Q: What does transition-state theory on ωB97M-V//PBE0-D3(BJ) give for the gas-phase reaction TiH(OtBu)3 → Ti(OtBu)2 + tBuOH (remark: not checked against measurements; the saddle lies below the separated products; unsure, as CCSD(T) disagrees; the program warned about an electronic state; the products need a change of spin)?
A: The log10 of the high-pressure rate constant in s⁻¹ (200 °C) is -11.5, the log10 of the high-pressure rate constant in s⁻¹ (300 °C) is -7.0 and the log10 of the high-pressure rate constant in s⁻¹ (400 °C) is -3.8.

Task: estimate the rev-vdW-DF2 result for the reaction ScI3* + Al* → ScI2* + AlI* on Al/Sc-terminated Al3Sc(111).
Answer: Sc-I distance in the transition state (breaking bond) 4.82 Å, I-Al distance in the transition state (forming bond) 2.56 Å, magnitude of the transition state's imaginary frequency (rigid slab) 18 cm-1, net Bader charge on the adsorbate in the transition state -0.15 e and zero-point correction to the forward barrier 0.00 eV

Task: estimate the r2SCAN+rVV10 result for a 4-atom Al cluster on monolayer WS2 (unreacted with the surface) (remark: this method missed its lab check).
Answer: energy of the heaped or upright form less the flat-lying form 0.60 eV

Task: estimate the rev-vdW-DF2//r2SCAN+rVV10 result for the reaction Ru(PhEt)(Et-chd) → Ru(PhEt)* + Et-chd (Ru(PhEt)(Et-chd) = (1-ethyl-1,4-cyclohexadiene)(ethylbenzene)ruthenium) on Si(100)-(2×1):H with one H per dimer atom (1.18 nm² surface unit cell) (remark: r2SCAN+rVV10 missed its lab check on barriers; a lower path may exist; from a constrained structure, not a true saddle).
Answer: activation barrier (from the adsorbed state) 0.47 eV and transition-state energy (relative to the separated reactants) -0.15 eV

Q: What does HSE06 on r2SCAN+rVV10 geometries give for a slab model of the orthorhombic Pca21 ZrO2 (010) surface (free-standing, 6 cation layers) (polar axis along c, clean surfaces) (remark: not checked against measurements; the k-mesh can miss a band edge)?
A: The electron affinity (from the bulk band edge, mean of both faces) is 2.91 eV.

Task: estimate the ωB97M-V//ωB97X-D3(BJ) result for the gas-phase dissociation SiEt(OMe)3⁺ → SiEt(OMe)2 + OCH3⁺ (rearranged) (remark: not checked against measurements).
Answer: dissociation energy at 0 K 3.49 eV

Task: estimate the ωB97M-V//ωB97X-D3(BJ) result for the gas-phase dissociation VH3⁺ (rearranged) → VH2⁺ (rearranged) + H (remark: not checked against measurements).
Answer: dissociation energy at 0 K 2.15 eV

Task: estimate the r2SCAN+rVV10 result for a surface Mo atom (bonded to H, O and 10 Mo, and to S of the adsorbate; 1.1 Å below the adsorbate-free surface's top heavy atom) beside reacted HexSH (split into C6H13S (on Mo) and H (on Mo)) on Mo(110), with half a layer of O in threefold hollows (2×1) (coverage 0.89 per nm²) (remark: other products may be lower).
Answer: bond length Mo-H 1.85 Å, bond length Mo-O 2.12 Å, shortest bond length Mo-Mo 2.65 Å, longest bond length Mo-Mo 3.25 Å and bond length Mo-S (to the adsorbate) 2.45 Å